DFT results

We ran mBEEF on Co10CuPd [P-6m2] (1 + 1 superlattice) and found that its net spin moment is 1.49 μ_B/atom.
We ran r²SCAN on the Nd-Hg compound NdHg [Pm-3m, No. 221] (remark: doubtful: the cells may be in different spin or electronic states, so their differences needn't come from the stated change) and found that its net spin moment is 1.91 μ_B/atom.
We ran PBEsol on CoAu2Ni2 [I4mm] and found that its net spin moment is 0.52 μ_B/atom.
When the manganese iron cobalt germanide Mn4FeCoGe2 [P-4m2, No. 115] (superlattice, 1/1 stacking) is calculated with optB86b-vdW (remark: doubtful), the net spin moment is 0.63 μ_B/atom.
We ran WC on the Mn-Sn-Ni compound MnSnNi6 [P4/mmm, No. 123] (superlattice, 1/1 stacking) and found that its net spin moment is 0.59 μ_B/atom.
When the lanthanum cerium copper silicide LaCeCu2Si2 [P-3m1, No. 164] (superlattice, 1/1 stacking) is calculated with LDA, the net spin moment is 0.07 μ_B/atom.
We ran LDA (VWN) on a 2D sheet of CrSCl and found that its net spin moment is 1.00 μ_B/atom.
When the Ta-V-Pd-Au compound Ta5VPdAu [Pmm2, No. 25] (superlattice, 1/1 stacking) is calculated with PBEsol, the net spin moment is 0.14 μ_B/atom.
We ran r²SCAN on the Zr-Ti-Mn-Co compound ZrTiMn2Co2 [P-4m2, No. 115] (superlattice, 2/2 stacking) (remark: doubtful) and found that its net spin moment is 1.06 μ_B/atom.
When the Co-Pt-Cu-Ni compound Co4Pt2Cu3Ni3 [Pmm2, No. 25] (superlattice, 1/1 stacking) is calculated with r²SCAN, the net spin moment is 0.84 μ_B/atom.
We ran mBEEF on MnSeS [P3m1, No. 156] (superlattice, 1/1 stacking) and found that its net spin moment is 1.00 μ_B/atom.
We ran PBEsol on the Mn-Pt-Ni compound MnPt4Ni3 [I4/mmm, No. 139] and found that its net spin moment is 0.70 μ_B/atom.
When the Mo-Co-Rh-Ga compound MoCoRhGa [P4/nmm, No. 129] (superlattice, 1/1 stacking) is calculated with PBEsol, the net spin moment is 0.25 μ_B/atom.
We ran LDA+SOC on the manganese chromium boride MnCrB4 [P6/mmm, No. 191] (superlattice, 2/2 stacking) and found that its net spin moment is 0.35 μ_B/atom.
When AuCoCaSiGe [Imm2, No. 44] (superlattice, 1/1 stacking) is calculated with LDA, the net spin moment is 0.16 μ_B/atom.
We ran HSE06 on the Ru-Co-Cu compound Ru3Co2Cu [P3m1, No. 156] and found that its net spin moment is 0.71 μ_B/atom.
We ran PBEsol on the Mn-Co compound MnCo2 [Fd-3m, No. 227] and found that its net spin moment is 2.22 μ_B/atom.
When the manganese aluminum gallium germanide Mn2Al4GaGe [P-6m2, No. 187] (superlattice, 1/1 stacking) is calculated with PBEsol+SOC, the net spin moment is 0.12 μ_B/atom.
When Ni2MnFe [Pmma] (2 + 2 superlattice) is calculated with r2SCAN-L (remark: not the ground state), the net spin moment is 1.36 μ_B/atom.
We ran MGGAC on the Ta-Fe-Pt compound TaFe2Pt [P4/mmm, No. 123] and found that its net spin moment is 0.73 μ_B/atom.
When Co2Mo2WTaTi2 [Pmm2, No. 25] (superlattice, 1/1 stacking) is calculated with r²SCAN, the net spin moment is 0.36 μ_B/atom.
When CrInFBrCl [Pmmm, No. 47] (superlattice, 1/1 stacking) is calculated with PBEsol, the net spin moment is 0.80 μ_B/atom.
When the Ta-Co-Ru compound Ta2Co3Ru [R-3m, No. 166] is calculated with r²SCAN (remark: doubtful), the net spin moment is 0.79 μ_B/atom.
When the Mn-Rh-Co-Al compound MnRhCoAl [F-43m, No. 216] is calculated with HSE06, the net spin moment is 1.25 μ_B/atom.
We ran HSE06 on Eu4Bi2O [I4/mmm] and found that its net spin moment is 4.00 μ_B/atom.
We ran SOGGA on a 2D sheet of Mn2SSe2 and found that its net spin moment is 1.56 μ_B/atom.
We ran r²SCAN on the Co-Ni-Ag compound Co4NiAg [Amm2, No. 38] and found that its net spin moment is 1.36 μ_B/atom.
When the Np-Al-Ga compound NpAlGa [P6/mmm, No. 191] (superlattice, 2/2 stacking) is calculated with HSE06, the net spin moment is 1.38 μ_B/atom.
When the Ni-Mn-Bi compound Ni6MnBi [R-3m, No. 166] (superlattice, 2/2 stacking) is calculated with optPBE-vdW, the net spin moment is 0.61 μ_B/atom.
When GaAlCoIr2FeMn2 [P-4m2, No. 115] (superlattice, 2/2 stacking) is calculated with HISS, the net spin moment is 1.58 μ_B/atom.
We ran PBEsol on the La-Y-Co-Bi compound LaYCo2Bi4 [P4/nmm, No. 129] (superlattice, 2/2 stacking) and found that its net spin moment is 0.21 μ_B/atom.
We ran PBEsol on the Gd-Y-In-Al compound GdYIn2Al4 [P4/mmm, No. 123] (superlattice, 2/2 stacking) and found that its net spin moment is 0.87 μ_B/atom.